Calculated properties

PBEsol ΔSCF on r²SCAN+rVV10 geometries predicts that a surface Si atom (bonded to 3 O, and to Cl of the adsorbate; 3.3 Å below the adsorbate-free surface's top heavy atom) beside reacted MoOCl4 (split into Cl3MoO (on O) and Cl (on Si)) on amorphous SiO2 surface at a coverage of 4.1 F atoms per nm² (adsorbed at a surface density of 0.69 × 10¹⁴ per cm²) (remark: its lab check passed, but had no case like this; one small patch, and a learned potential made the glass; the surface is metastable, as it has a lower form; other products may be lower) has a Si 2p3/2 BE (vs. E_vac of the adsorbate-free surface, one-point calibration to experiment) of 109.12 eV and a Si 2p3/2 CLS relative to the substrate component of -0.13 eV.
r²SCAN on rescaled PBEsol geometries gives a free-standing 2.94 nm thick (100) film of Pt [Fm-3m] (15 atomic layers, 300 K, current along [001]) (remark: not checked against measurements) a Sharvin conductance per unit width with EF shifted by -0.2 eV of 68.4 G₀/nm, a Sharvin conductance per unit width with EF shifted by -0.1 eV of 67.0 G₀/nm, a Sharvin conductance per unit width with EF shifted by +0.1 eV of 53.1 G₀/nm and a Sharvin conductance per unit width with EF shifted by +0.2 eV of 47.2 G₀/nm.
LAK on r²SCAN geometries gives a Zn atom (bonded to 4 O; 3.20 Å from the defect) at an O vacancy holding one H (charge +1; as H on metal; the missing O was bonded to 2 In, 1 Ga and 1 Zn; nearest metals Zn at 2.0 Å, In at 2.1 Å, Ga at 2.3 Å, In at 2.5 Å and Zn at 3.2 Å) in In-Ga-Zn oxide (amorphous, 3:1:2 metal atomic ratio) (remark: such values missed their lab check; a learned potential made the glass) a zinc-67 quadrupolar coupling C_Q of -20.5 MHz.
PBEsol on HSE06 geometries predicts that F at the O position in m-ZrO2 (charge 0, spin 1/2, on the O site with 3 Zr at a mean 2.09 Å, about C1 symmetry, nucleus: Zr with 7 O at 2.07 to 2.29 Å, 3.32 Å from the atom with the most spin) has an atomic spin population (Voronoi partitioning) of 0.072 electrons.
r²SCAN-D4//ωB97X-D3(BJ) predicts that the gas-phase dissociation MeCH=NH → CH3CHN + H (parent molecule: ethanimine) (remark: not checked against measurements) has a bond dissociation energy (BDE) at 0 K of 3.60 eV.
ωB97M-V/SMD//B3LYP-D4 gives the aqueous cleavage of the Si-O bond of Si(OH)F2-OSiH3 (a cluster model of SiO2) by NH3 (3 further explicit waters, etchant at 1 mol/L, associative path) (remark: this method missed its lab check) a Gibbs energy of the third reaction intermediate (adduct) minus the summed Gibbs energies of the individual reactants at 25 °C of 44.4 kJ mol⁻¹, a G(TS4) − G(separated reactants) for Si-O cleavage at 25 °C of 45.5 kJ mol⁻¹ and a Gibbs energy ΔG of the post-reactive complex relative to the reactants at infinite separation (25 °C) of 19.2 kJ mol⁻¹.
r²SCAN ΔSCF on r²SCAN+rVV10 geometries predicts that an O atom (bonded to 2 O) of intact adsorbed O3 on clean Cu(111) surface (adsorbed at a surface density of 1.14 × 10¹⁴ per cm²) (remark: at best metastable, as a reacted form is lower) has an O 1s BE (vs. EF, one-point calibration to experiment) of 532.22 eV.
RPBE on rescaled rev-vdW-DF2 geometries predicts that substitutional Zn at the Ni site 3.8 Å below the Si-terminated NiSi2(111) surface (remark: the same calculation in rev-vdW-DF2 missed its lab check on pure metals) has a substitution energy ΔE_sub (Zn source: solid Zn, Ni sink: bulk ferromagnetic Ni) of 2.93 eV.
DFT-PBEsol gives the perovskite phase of SrTiO3 ((110) film at +0.5% biaxial strain, space group Cc, pseudocubic axes a ≤ b) (remark: the same calculation in r2SCAN+rVV10 missed its lab check; functionals disagree on how polar it is; the cell is polar, so this may be a frozen ferroelectric's response; r2SCAN+rVV10 missed a lab check of how strain shifts anatase's soft mode; omits the quantum motion that keeps real SrTiO3 non-polar) a soft-mode frequency along the a axis of 42 cm-1, an ω_soft (E ∥ b) of 42 cm-1, a frequency of the soft mode polarized along c of 31 cm-1, a fractional soft-mode contribution to ε_ion along a of 0.12, a soft-mode fraction of the ionic dielectric constant along b of 0.13 and a soft-mode dielectric strength normalised to the sum over all polar phonons (E ∥ c) of 0.30.
r²SCAN+rVV10 gives the reaction Hf(MeCp)2Me(OMe) → C14H19HfO* + H* (by C-H scission; Hf(MeCp)2Me(OMe) = methoxo(methyl)bis(methylcyclopentadienyl)hafnium) at a full inhibitor layer of bis(dimethylamino)dimethylsilane (bound by SiMe2(NMe2)2 → SiC4H12N* + C2H6N*; 1.3 per nm²) on bare W(110) (1.48 nm² cell) (remark: not checked against measurements; the inhibitors move aside, over an unknown barrier) a transition-state energy relative to the separated reactants of 0.53 eV, a ΔE‡ (from the adsorbed state) of 1.32 eV, a shift of the transition-state energy by the inhibitor, inhibited less uninhibited surface, each at its best site of 3.47 eV and a ΔE_rxn (separated reactants → adsorbed products) of -0.57 eV.
RPBE//r²SCAN+rVV10 predicts that the ligand transfer F* + SOCl2 → Cl* + SOFCl, which hands Cl to a top In atom (originally bonded to 3 O and 3 F) on F-covered bixbyite In2O3(111) with 3.4 F atoms per nm² (1.78 nm² slab cell) (remark: r2SCAN+rVV10 missed its lab check on barriers; a higher saddle may lie on the way; the barrier may be largely the molecule's release from another site) has a ΔE‡ relative to the adsorbed state of 1.15 eV, a transition-state energy relative to the separated reactants of 1.39 eV and a reverse reaction barrier with the products still adsorbed of -0.02 eV.
r²SCAN+rVV10 predicts that an unsupported w-AlN(10-10) film (P6_3mc, 6 cation layers) (both in-plane lattice parameters strained by +2%, bare faces) (remark: not checked against measurements; the k-mesh can miss a band edge) has an electron affinity from the bulk CBM, averaged over both surfaces of 1.69 eV.
ωB97M-V with measured sublimation enthalpies and rev-vdW-DF2's formation energy of the solid predicts that the reaction MoF5(g) + 13/2 SiHCl3(g) → MoSi2(s) + 13/4 SiCl4(g) + 5/4 SiF4(g) + 13/2 HCl(g) (remark: this method missed its lab check) has a ΔHr at 298 K of -3.61 eV.
DFT-PBEsol gives Rh2As [Fm-3m] (remark: not checked against measurements) an electron-phonon coupling parameter of 0.158, a transport electron-phonon coupling constant λtr of 0.156 and an Allen-Dynes logarithmic average phonon frequency of 17.1 meV.
rev-vdW-DF2 gives the reaction Rh(CH3C(O)CC(CH3)O)(acac)2* → Rh(acac)2* + CH3C(O)CC(CH3)O* on Al/Rh-terminated RhAl(110) (acac: acetylacetonate) (remark: this method puts whole depositions too far uphill; the surface itself rearranges; close to its periodic image, so may depend on the cell's size) an energy of reaction with all species adsorbed separately of -0.23 eV.
ωB97X-D3(BJ) gives gaseous Ti(NCO)4⁻ (doublet, anion of: tetrakis(isocyanato)titanium) a Ti(center)–N(ligand) distance of 1.980 angstrom, a smallest angle between two Ti–N bonds at the same Ti atom of 104 ° and a max. bond angle N-Ti-N of 113 °.